## inward diffusion of O at the Si-terminated ZrSi2(021) surface, axes c < a < b, the most weakly bound atom of an adsorbed layer of 4.9 O atoms/nm² (3 per cell), with the others left on the surface, from its most stable site on the surface to that up to 2.58 Å deep
BEEF-vdW + harmonic transition-state theory on rescaled rev-vdW-DF2 geometries and vibrations results
remark: not checked against measurements
log₁₀ rate constant (s⁻¹) at 200 °C: -7.1
log₁₀ rate constant (s⁻¹) at 300 °C: -3.6
log₁₀ rate constant (s⁻¹) at 400 °C: -1.1

## outward N diffusion step at the Ti₅Si₃(0001) surface terminated by Si and Ti, weakest-bound of 2 N adatoms per supercell (4.2 atoms/nm²), from its preferred site 2.15 to 4.3 Å below the surface to its preferred subsurface site in the top 2.15 Å, others still adsorbed
r2SCAN+rVV10 + harmonic transition-state theory on rescaled rev-vdW-DF2 geometries and vibrations results
remark: not checked against measurements; the slab may have a lower magnetic state
log₁₀ rate constant (s⁻¹) at 200 °C: -24.3
log₁₀ rate constant (s⁻¹) at 300 °C: -17.8
log₁₀ rate constant (s⁻¹) at 400 °C: -13.2

## inward diffusion of S at the Nb(110) surface, 1.6 S atoms/nm², from its most stable site on the surface to that up to 2.15 Å deep
BEEF-vdW + harmonic transition-state theory on rescaled rev-vdW-DF2 geometries and vibrations results
remark: not checked against measurements
log₁₀ rate constant (s⁻¹) at 200 °C: -18.1
log₁₀ rate constant (s⁻¹) at 300 °C: -12.8
log₁₀ rate constant (s⁻¹) at 400 °C: -9.0

## non-crystalline ZrSiO₄, reaction Zr-O + NH3 → Zr-NH2 + H-O of one molecule with one Zr-O bond, one 1.93 Å bond screened for low saddle-point and product energies, nearest neighbours 7 O for the attacked Zr and 2 Zr for the leaving O, whose bond angle is 116°
transition-state theory on r2SCAN+rVV10 results
remark: not checked against measurements; a learned potential made the glass; other bonds change too; the search is unsure in glasses with a metal; the attacked bond doesn't fully break; no tunnelling or back reaction
log10(k/s⁻¹) at 400 °C, with the molecule already next to the bond: 7.4
log10 of the reaction rate per bond in s⁻¹ at 400 °C, in equilibrium with the gas at 1 bar: 4.5
log10(k/s⁻¹) at 900 °C, with the molecule already next to the bond: 9.7
log10 of the reaction rate per bond in s⁻¹ at 900 °C, in equilibrium with the gas at 1 bar: 4.7

## outward H diffusion step at the CoSi₂(110) surface terminated by Co and Si, outward hop (≤2.15 Å deep → surface) of the weakest-bound H from a 9.9 nm⁻² layer (8 per cell), most stable site to most stable site, other adatoms kept on the surface, no tunneling correction
r2SCAN+rVV10 + harmonic transition-state theory on rescaled rev-vdW-DF2 geometries and vibrations results
remark: not checked against measurements; rough, as the saddle is mainly a motion of other atoms; the saddle leads to a state with another adatom moved
log₁₀ rate constant (s⁻¹) at 200 °C: 12.6
log₁₀ rate constant (s⁻¹) at 300 °C: 12.7
log₁₀ rate constant (s⁻¹) at 400 °C: 12.8

## outward O diffusion step at the TiSi(210) surface terminated by Si and Ti, axes b < c < a, 1.0 O atoms/nm², from its most stable site up to 2.15 Å deep to that on the surface
rev-vdW-DF2 + harmonic transition-state theory results
remark: not checked against measurements; a host atom moved far off its site
log₁₀ rate constant (s⁻¹) at 200 °C: 5.7
log₁₀ rate constant (s⁻¹) at 300 °C: 6.9
log₁₀ rate constant (s⁻¹) at 400 °C: 7.8

## inward diffusion of F at the Mo(111) surface, the most weakly bound atom of an adsorbed layer of 9.7 F atoms/nm² (5 per cell), with the others left on the surface, from its most stable site up to 2.15 Å deep to that 2.15 to 4.3 Å deep
r2SCAN+rVV10 + harmonic transition-state theory on rescaled rev-vdW-DF2 geometries and vibrations results
remark: not checked against measurements; metastable, as a structure with another adatom moved lies lower
log₁₀ rate constant (s⁻¹) at 200 °C: 8.6
log₁₀ rate constant (s⁻¹) at 300 °C: 9.4
log₁₀ rate constant (s⁻¹) at 400 °C: 9.9

## outward F diffusion step at the CoSi(100) surface terminated by Co and Si, F adlayer at 5.1 at./nm² (4 at./cell), only the most weakly held atom starting below the surface, from its energetically preferred site within a depth of 2.15 Å to its preferred surface site
r2SCAN+rVV10 + harmonic transition-state theory on rescaled rev-vdW-DF2 geometries and vibrations results
remark: not checked against measurements; the slab may have a lower magnetic state; the saddle leads to a state with another adatom moved
log₁₀ rate constant (s⁻¹) at 200 °C: 12.0
log₁₀ rate constant (s⁻¹) at 300 °C: 12.2
log₁₀ rate constant (s⁻¹) at 400 °C: 12.3

## fluorinated silica glass (SiOF) at 7 at.% F (simulated as Si₃₆F₈O₆₈), reaction Si-O + HBr → Si-Br + H-O of one molecule with one Si-O bond, representative scissile bond of 1.62 Å, attacked Si center 4-fold coordinated by O, departing O 2-fold by Si with a bond angle of 142°
transition-state theory on r2SCAN+rVV10 results
remark: not checked against measurements; the glass is a bond-switching model; may be several orders of magnitude too high; the highest of 2 saddles; no tunnelling or back reaction
log10(k/s⁻¹) at 25 °C, with the molecule already next to the bond: -25.1
log10 of the reaction rate per bond in s⁻¹ at 25 °C, in equilibrium with the gas at 1 bar: -25.4

## outward O diffusion at the C49-TiSi₂(021) surface with Si termination, axes a < c < b, 1.2 O atoms/nm², from its most stable site 2.37 to 4.73 Å deep to that up to 2.37 Å deep
RPBE + harmonic transition-state theory on rescaled rev-vdW-DF2 geometries and vibrations results
remark: not checked against measurements; the real surface would probably be partly covered by its own adatoms
log₁₀ rate constant (s⁻¹) at 200 °C: 8.9
log₁₀ rate constant (s⁻¹) at 300 °C: 9.7
log₁₀ rate constant (s⁻¹) at 400 °C: 10.2

## O migration at Pt(111) (toward the bulk), 2 O adatoms per cell (4.2 per nm²), the least tightly bound one going from its lowest-energy adsorbed state to its lowest-energy absorbed state up to 2.15 Å deep, the rest staying on the surface
BEEF-vdW + harmonic transition-state theory on rescaled rev-vdW-DF2 geometries and vibrations results
remark: not checked against measurements
log₁₀ rate constant (s⁻¹) at 200 °C: -1.4
log₁₀ rate constant (s⁻¹) at 300 °C: 1.1
log₁₀ rate constant (s⁻¹) at 400 °C: 2.8

## non-crystalline TiSi₂O₆, reaction Si-O + NH3 → Si-NH2 + H-O of one molecule with one Si-O bond, one typical bond, r(Si–O) = 1.6 Å, CN(attacked Si) = 4 O, CN(leaving O) = 1 Si + 2 Ti, θ at O = 100°, 151° relative to the bond
transition-state theory on r2SCAN+rVV10 results
remark: not checked against measurements; a learned potential made the glass; other bonds change too; the search is unsure in glasses with a metal; includes the molecule's move from another atom, where it may react more easily; the attacked bond doesn't fully break; no tunnelling or back reaction
log10(k/s⁻¹) at 400 °C, with the molecule already next to the bond: -1.9
log10(k/s⁻¹) at 900 °C, with the molecule already next to the bond: 4.5

## a-SiOCN containing 11 at.% H (Si₄₀O₄₀N₁₈C₁₀H₁₄ cell), reaction Si-N + H2S → Si-SH + H-N of one molecule with one Si-N bond, at one Si–N bond (1.72 Å) chosen for its low-lying transition state, where the attacked Si has 1 O and 3 N neighbors and the leaving N has 1 H and 2 Si, at 116° and 116° to the bond
transition-state theory on r2SCAN+rVV10 results
remark: not checked against measurements; the glass is a bond-switching model; may be several orders of magnitude too high; the attacked bond doesn't fully break; no tunnelling or back reaction
log10(k/s⁻¹) at 25 °C, with the molecule already next to the bond: -1.1
log10 of the reaction rate per bond in s⁻¹ at 25 °C, in equilibrium with the gas at 1 bar: -1.2

## non-crystalline La₂Si₂O₇, reaction Si-O + H2 → Si-H + H-O of one molecule with one Si-O bond, breaking one 1.64 Å bond picked to give a low-energy product, where the target Si has 4 bonds to O and the outgoing O has 1 to Si and 2 to La, the breaking one meeting the others at 96° and 108°
transition-state theory on r2SCAN+rVV10 results
remark: not checked against measurements; a learned potential made the glass; other bonds change too; may be several orders of magnitude too high; the search is unsure in glasses with a metal; the highest of 3 saddles; includes the molecule's move from another atom, where it may react more easily; a higher saddle may lie on the way; no tunnelling or back reaction
log10(k/s⁻¹) at 25 °C, with the molecule already next to the bond: -7.1

## inward N diffusion at Al-terminated θ-CuAl₂(001), weakest-bound of 4 N adatoms per supercell (5.5 atoms/nm²), from its preferred subsurface site in the top 2.15 Å to its preferred site 2.15 to 5 Å below the surface, others still adsorbed
BEEF-vdW + harmonic transition-state theory on rescaled rev-vdW-DF2 geometries and vibrations results
remark: not checked against measurements; a whole plane shifted sideways, so it may depend on the slab's size
log₁₀ rate constant (s⁻¹) at 200 °C: 2.2
log₁₀ rate constant (s⁻¹) at 300 °C: 4.1
log₁₀ rate constant (s⁻¹) at 400 °C: 5.4

## non-crystalline HfSiO₄, reaction Hf-O + H2S → Hf-SH + H-O of one molecule with one Hf-O bond, one site selected for low TS energy, d(Hf–O) = 2 Å, ∠Hf–O–Si = 164°, attacked Hf with 6 O neighbors, leaving O with 1 Si and 1 Hf
transition-state theory on r2SCAN+rVV10 results
remark: not checked against measurements; a learned potential made the glass; other bonds change too; the search is unsure in glasses with a metal; the attacked bond doesn't fully break; a higher saddle may lie on the way; no tunnelling or back reaction
log10(k/s⁻¹) at 400 °C, with the molecule already next to the bond: 8.1
log10 of the reaction rate per bond in s⁻¹ at 400 °C, in equilibrium with the gas at 1 bar: 6.9
log10(k/s⁻¹) at 900 °C, with the molecule already next to the bond: 10.3
log10 of the reaction rate per bond in s⁻¹ at 900 °C, in equilibrium with the gas at 1 bar: 6.0

## indiffusion of atomic boron at the aluminum/ruthenium-terminated RuAl(110) surface, 1.3 B atoms per nm², from the lowest-energy adsorption site to the lowest-energy subsurface site at depth ≤ 2.15 Å
BEEF-vdW + harmonic transition-state theory on rescaled rev-vdW-DF2 geometries and vibrations results
remark: not checked against measurements
log₁₀ rate constant (s⁻¹) at 200 °C: 4.2
log₁₀ rate constant (s⁻¹) at 300 °C: 5.7
log₁₀ rate constant (s⁻¹) at 400 °C: 6.7

## non-crystalline Ta₃N₅, reaction Ta-N + CH3OH → Ta-OCH3 + H-N of one molecule with one Ta-N bond, single 1.98 Å bond picked for low TS energy, attacked Ta 5-fold coordinated by N, leaving N 3-fold coordinated by Ta with its other bonds at 95° and 159° to this one
transition-state theory on r2SCAN+rVV10 results
remark: not checked against measurements; a learned potential made the glass; other bonds change too; may be several orders of magnitude too high; the search is unsure in glasses with a metal; includes the molecule's move from another atom, where it may react more easily; the attacked bond doesn't fully break; no tunnelling or back reaction
log10(k/s⁻¹) at 25 °C, with the molecule already next to the bond: 5.8

## near-surface H diffusion into the Si-terminated Mo₃Si(110) slab, H coverage 10.3 nm⁻² (7 atoms/cell), the most weakly held adatom going from its lowest-energy surface site to its lowest-energy site at depth ≤2.15 Å, the rest remaining adsorbed, no tunneling
rev-vdW-DF2 + harmonic transition-state theory results
remark: not checked against measurements; a lower route may have been missed
log₁₀ rate constant (s⁻¹) at 200 °C: 2.2
log₁₀ rate constant (s⁻¹) at 300 °C: 4.1
log₁₀ rate constant (s⁻¹) at 400 °C: 5.4